BST 50/50 (BaSrTi₂O₆) (P4mm, tetragonal), ε_biax = -0.8% in the (001) plane | PET-MAD-S 1.6+D3(BJ) (machine-learned potential) | strain energy 1.689 meV atom⁻¹ | mean in-plane normal stress in the tension-positive convention -2.802 GPa
GeSi (Cm, monoclinic), ε_biax = -3% in the (010) plane | GFN1-xTB (tight binding) | strain energy 19.60 meV atom⁻¹ | mean in-plane normal stress in the tension-positive convention -4.447 GPa
Rh₃AgB₄ (rhodium silver boride) (Pmm2, orthorhombic), +1.5% [001] uniaxial strain, lateral dimensions fixed | PET-OMAD-S (machine-learned potential) (remark: doubtful: it relaxed to a cell whose proportions differ from the given one's by over 8%) | strain energy 2.766 meV atom⁻¹ | σ_uniaxial (tensile > 0) 5.449 GPa
Au2In (Amm2), +3% biaxial strain in the (001) plane | PBE (remark: doubtful) | strain energy 5.893 meV atom⁻¹
GeSe₄Sn₃ (Pm, monoclinic), ε_biax = +1% in the (001) plane | optB88-vdW | strain energy 1.321 meV atom⁻¹ | mean in-plane normal stress in the tension-positive convention 0.732 GPa
Sn₅Ge₁₁ (tin germanide) (Pm, monoclinic), +1.6% biaxial (001) strain at constant perpendicular cell length | GFN1-xTB (tight binding) | strain energy 5.245 meV atom⁻¹ | mean in-plane normal stress in the tension-positive convention 1.885 GPa
Al₂C₃Ti₅ MAX phase, ε_biax = -2% in the (0001) plane | MACE-MPA-0 (machine-learned potential) | strain energy 13.04 meV atom⁻¹ | mean in-plane normal stress in the tension-positive convention -8.233 GPa
stannite Cu₂GeHgS₄, ε_biax = +1.5% in the (001) plane | PBEsol | strain energy 2.184 meV atom⁻¹ | mean in-plane normal stress in the tension-positive convention 1.202 GPa
Zn₂NiO₃ (zinc nickel oxide) (P3̄m1, trigonal), ε_biax = -1% in the (0001) plane | rigid-ion Morse (force field) | strain energy 2.305 meV atom⁻¹ | mean in-plane normal stress in the tension-positive convention -4.131 GPa
CN₂Ti₂V (C2/m, monoclinic), ε_biax = -1.5% in the (100) plane | CHGNet 0.3.0 (machine-learned potential) | strain energy 3.562 meV atom⁻¹ | mean in-plane normal stress in the tension-positive convention -4.058 GPa
PdNi₃Sn₂Si₂ (palladium nickel tin silicide) (Pm, monoclinic), ε_biax = -1.5% in the (001) plane | PET-OMAD-S (machine-learned potential) | strain energy 3.425 meV atom⁻¹ | mean in-plane normal stress in the tension-positive convention -2.445 GPa
MnFe₂Al intermetallic (R3̄m, rhombohedral), +2% biaxial (112̄0) strain at constant perpendicular cell length | SevenNet-l3i5+D3(BJ) (machine-learned potential) | strain energy 12.18 meV atom⁻¹ | mean in-plane normal stress in the tension-positive convention 8.303 GPa
Si6C (R3m), -2.25% uniaxial strain along [11-20], other dimensions held | Tersoff (force field) | strain energy 5.576 meV atom⁻¹ | σ_uniaxial (tensile > 0) -4.768 GPa
Sb₂SeTe₂, sheet, uniaxial ε = +2% along the shortest lattice translation | PET-OMat-S (machine-learned potential) | strain energy 1.720 meV atom⁻¹ | in-plane uniaxial stress (+ tensile, − compressive) 0.870 N/m
SrAg₄PbO₄ (strontium silver lead oxide) (C2, monoclinic), ε_biax = +3% in the (010) plane | MACE-MPA-0 (machine-learned potential) | strain energy 8.028 meV atom⁻¹ | mean in-plane normal stress in the tension-positive convention 2.265 GPa
ScAlO3 perovskite (Pnma), +1.5% biaxial strain in the (010) plane, other dimensions held | rigid-ion Morse (force field) | strain energy 7.656 meV atom⁻¹ | mean in-plane normal stress in the tension-positive convention 8.275 GPa
cubic SrTiO3 (Pm-3m), +1.5% uniaxial strain along [001], other dimensions held | PET-OMat-S (machine-learned potential) | strain energy 2.524 meV atom⁻¹ | σ_uniaxial (tensile > 0) 4.286 GPa
AlIn₃P₂Sb₂ (R3m, rhombohedral), +0.5% uniaxial deformation along [112̄0] | SevenNet-l3i5+D3(BJ) (machine-learned potential) | strain energy 0.111 meV atom⁻¹ | σ_uniaxial (tensile > 0) 0.257 GPa
TaNbO₅ (tantalum niobium oxide) (Pmc2₁, orthorhombic), +3% biaxial (010) strain at constant perpendicular cell length | PBE | strain energy 4.207 meV atom⁻¹ | mean in-plane normal stress in the tension-positive convention 1.353 GPa
MgZnO₂ (magnesium zinc oxide) (I4₁/amd, tetragonal), +1% uniaxial deformation along [100] | rigid-ion Morse (force field) | strain energy 0.672 meV atom⁻¹ | σ_uniaxial (tensile > 0) 2.272 GPa
BiSbSeTe₂ (Pm, monoclinic), +3% [010]/[100] shear strain | PBE+D3(BJ) | strain energy 2.423 meV atom⁻¹ | τ_shear 0.839 GPa
Cs₂KInI₆ (cesium potassium indium iodide) (Fm3̄m, cubic), ε_biax = +1.2% in the (001) plane | PBE | strain energy 1.496 meV atom⁻¹ | mean in-plane normal stress in the tension-positive convention 0.403 GPa
HgSe₂Te₂Zn₃ (Pmm2, orthorhombic), ε_biax = +0.5% in the (001) plane | PET-OMat-S (machine-learned potential) | strain energy 0.243 meV atom⁻¹ | mean in-plane normal stress in the tension-positive convention 0.276 GPa
TaMoN₂ (tantalum molybdenum nitride) (Imm2, orthorhombic), +1.2% uniaxial deformation along [010] | PET-OMAD-S (machine-learned potential) | strain energy 2.522 meV atom⁻¹ | σ_uniaxial (tensile > 0) 6.667 GPa
A15 GaMo₃ (Pm3̄n, cubic), ε_biax = +1.2% in the (110) plane | PET-OMAD-S (machine-learned potential) | strain energy 5.254 meV atom⁻¹ | mean in-plane normal stress in the tension-positive convention 4.722 GPa
Ni3Sn2Bi2 (Cm), -3% biaxial strain in the (010) plane | PBEsol | strain energy 17.63 meV atom⁻¹ | mean in-plane normal stress in the tension-positive convention -5.202 GPa
HfSSe (R3m, rhombohedral), +2.4% [11̄00] uniaxial strain, lateral dimensions fixed | PBE+D3(BJ) | strain energy 5.409 meV atom⁻¹ | σ_uniaxial (tensile > 0) 3.220 GPa
Ge₃O₈Si (R3̄, rhombohedral), -1.6% uniaxial deformation along [11̄00] | rigid-ion Morse (force field) | strain energy 2.229 meV atom⁻¹ | σ_uniaxial (tensile > 0) -5.240 GPa
AlGa₃O₆ (aluminum gallium oxide) (Cm, monoclinic), ε_biax = +0.75% in the (001) plane | GFN1-xTB (tight binding) | strain energy 0.994 meV atom⁻¹ | mean in-plane normal stress in the tension-positive convention 1.896 GPa
B2 RuSc (Pm3̄m, cubic), -3.6% [001] uniaxial strain, lateral dimensions fixed | MACE-MPA-0 (machine-learned potential) | strain energy 18.45 meV atom⁻¹ | σ_uniaxial (tensile > 0) -10.12 GPa
cubic perovskite caesium lead fluoride, ε_biax = -0.75% in the (001) plane | PBE+D3(BJ) | strain energy 1.086 meV atom⁻¹ | mean in-plane normal stress in the tension-positive convention -0.755 GPa
LiNbO₂S (Cc, monoclinic), ε_biax = +1.5% in the (001) plane | SevenNet-0 (machine-learned potential) | strain energy 1.797 meV atom⁻¹ | mean in-plane normal stress in the tension-positive convention 1.337 GPa